Simulation summary

According to r2SCAN, YPd₂O₄ in I4₁/a, no. 88 has a calculated band gap E_g of 0.0 eV.
At the G0W0 with spin-orbit coupling level, Sb₄Te₃S₃ in Pmc2₁, no. 26 shows a calculated band gap E_g of 0.5 eV.
According to G0W0 with spin-orbit coupling, ilmenite-type zinc metatitanate has a calculated band gap E_g of 5.1 eV. Measurements on it find a band gap of 3.1 eV.
At the r2SCAN level, CuNb4Te2Se6 in P63mc shows a calculated band gap E_g of 0.0 eV.
At the HSEsol level, orthorhombic calcium bismuth tantalate shows a calculated band gap E_g of 4.1 eV.
At the HSE06 level, AgSbTe in C2/m, no. 12 shows a calculated band gap E_g of 0.0 eV.
According to r2SCAN+rVV10, Cs₂HgSiTe₄ in I4̄2m, no. 121 has a calculated band gap E_g of 1.2 eV.
At the r2SCAN+U+rVV10 level, orthorhombic perovskite terbium orthoferrite (remark: 4f levels left out) shows a calculated band gap E_g of 2.7 eV.